Calculated properties

* SbS [P63mc]: OFR2 (remark: doubtful) average DOS within approximately ±0.2 eV of the Fermi level 0.805 states/eV per atom, average Fermi velocity 4.498 10⁵ m/s
* Y4CoCuS2 [Amm2], -3% biaxial strain in the (001) plane: TM average DOS within approximately ±0.2 eV of the Fermi level 0.678 states/eV per atom
* WP [Fm-3m]: PBEsol average DOS within approximately ±0.2 eV of the Fermi level 1.013 states/eV per atom, average Fermi velocity 5.673 10⁵ m/s, ΔE relative to Pnma 803.8 meV per atom
* V2MoGe6 [C222]: HSE06 average DOS within approximately ±0.2 eV of the Fermi level 0.264 states/eV per atom
* MgAuZn2Ge [I4mm]: HSE06 average DOS within approximately ±0.2 eV of the Fermi level 0.235 states/eV per atom
* Mo3Ir2NiSi3 [P3m1], on the lattice of Mo3Co2NiSi3: BEEF-vdW average DOS within approximately ±0.2 eV of the Fermi level 0.561 states/eV per atom
* Sb2B3N3P2 [R3m]: vdW-DF-C09 average DOS within approximately ±0.2 eV of the Fermi level 0.223 states/eV per atom
* La4ZnPdN4 [Cmmm]: PBEsol average DOS within approximately ±0.2 eV of the Fermi level 0.380 states/eV per atom
* Au2Ag2Sn [C2/c]: PBEsol average DOS within approximately ±0.2 eV of the Fermi level 0.276 states/eV per atom
* ordered MgIn0.75Ga0.25 [P4/mmm]: r2SCAN average DOS within approximately ±0.2 eV of the Fermi level 0.335 states/eV per atom
* Fe2Co3In [C2/m]: PBEsol average DOS within approximately ±0.2 eV of the Fermi level 0.810 states/eV per atom, spin polarization near E_F -53.26 %, largest atomic spin magnetic moment 2.600 μ_B
* SnTe3 [P4/mmm]: r2SCAN (remark: doubtful) average DOS within approximately ±0.2 eV of the Fermi level 0.488 states/eV per atom, average Fermi velocity 9.740 10⁵ m/s
* VCr [Imma]: r2SCAN average DOS within approximately ±0.2 eV of the Fermi level 0.770 states/eV per atom, average Fermi velocity 4.150 10⁵ m/s, isotropic shear modulus μ (Hill approximation) 74.97 GPa, modulus of elasticity (Hill average) 203.1 GPa, polycrystalline Poisson's ratio ν (Hill average) 0.355, longitudinal sound speed in the polycrystalline material 6.890 km s⁻¹
* Au5Zn3 [P4/mmm]: HISS average DOS within approximately ±0.2 eV of the Fermi level 0.180 states/eV per atom
* Hf2Se3 [C2/m], on the lattice of Hf2S3: r2SCAN+D3(BJ) average DOS within approximately ±0.2 eV of the Fermi level 0.375 states/eV per atom
* Hf3Au5 [P4/mmm]: MN15-L average DOS within approximately ±0.2 eV of the Fermi level 0.584 states/eV per atom
* ZrTe [Fm-3m]: PBEsol average DOS within approximately ±0.2 eV of the Fermi level 1.012 states/eV per atom, average Fermi velocity 5.812 10⁵ m/s, isotropic shear modulus μ (Hill approximation) 24.17 GPa, modulus of elasticity (Hill average) 66.90 GPa, ΔE relative to P-6m2 432.3 meV per atom, polycrystalline Poisson's ratio ν (Hill average) 0.384
* LaSb [P6_3/mmc]: PBEsol average DOS within approximately ±0.2 eV of the Fermi level 0.205 states/eV per atom, average Fermi velocity 3.510 10⁵ m/s, ΔE relative to P4/mmm -60.80 meV per atom
* Ge3SSe3Te2 [P3m1]: rev-vdW-DF2 average DOS within approximately ±0.2 eV of the Fermi level 0.515 states/eV per atom
* CuNi2AuIn2 [Cmmm]: SCAN+rVV10 average DOS within approximately ±0.2 eV of the Fermi level 0.594 states/eV per atom
* HfCuZn [P-62m]: WC average DOS within approximately ±0.2 eV of the Fermi level 0.668 states/eV per atom
* Ta3W3Cr2 [Immm]: r2SCAN+rVV10 average DOS within approximately ±0.2 eV of the Fermi level 0.535 states/eV per atom
* InGa2 [I4/mmm], +3% biaxial strain in the (001) plane: r2SCAN+SOC average DOS within approximately ±0.2 eV of the Fermi level 0.409 states/eV per atom, average Fermi velocity 14.04 10⁵ m/s
* BaPtAs2 [Cmcm]: r2SCAN average DOS within approximately ±0.2 eV of the Fermi level 0.329 states/eV per atom
* Pd3InSn2 [P4mm]: vdW-DF-C09 average DOS within approximately ±0.2 eV of the Fermi level 0.269 states/eV per atom
* W5Al2C3 [R-3m], -4.5% biaxial strain in the (11-20) plane: r2SCAN average DOS within approximately ±0.2 eV of the Fermi level 0.567 states/eV per atom, strain energy 70.09 meV per atom, ⟨σ_∥⟩ (tension positive) -18.20 GPa
* YSb [Pm-3m], on the lattice of LaSb: rVV10 average DOS within approximately ±0.2 eV of the Fermi level 0.915 states/eV per atom
* ordered Sn0.375Ge0.375Si0.25 [R3m]: r2SCAN average DOS within approximately ±0.2 eV of the Fermi level 0.121 states/eV per atom
* ordered Mo0.5W0.5Pt2 [C2/m]: WC average DOS within approximately ±0.2 eV of the Fermi level 0.583 states/eV per atom
* SbO2 [I41/amd]: TPSS average DOS within approximately ±0.2 eV of the Fermi level 0.219 states/eV per atom
* TiV4Nb [F-43m]: r2SCAN average DOS within approximately ±0.2 eV of the Fermi level 1.947 states/eV per atom
* PdCu [R-3m]: PBEsol average DOS within approximately ±0.2 eV of the Fermi level 0.477 states/eV per atom, average Fermi velocity 6.303 10⁵ m/s, total energy with respect to the CsCl structure type 25.18 meV per atom